Calculated properties

Within HSE06 ΔSCF on r2SCAN geometries, a defect pair of an interstitial hydrogen atom and copper incorporated on the gallium sublattice in zinc blende gallium(III) arsenide (F-43m) (charge -1, atom: Cu with 1 H at 1.72 Å and 3 As at 2.32 Å, part of the defect) (remark: such values missed their lab check, which had only other elements; one k-point can split like atoms by about 0.3 eV) is found to have a Cu 2p core-level shift with respect to Cu_Ga in the -2 charge state of 0.66 eV.